[PBEsol] Co7Fe (#225), Mn replacing Fe (Mn(Fe)), 1 in 4: unit cell dimension a = 6.957 Å, average of the 12 shortest interatomic distances from the doping site = 2.465 Å, atomic volume change ΔΩ/Ω_0 = -0.097 %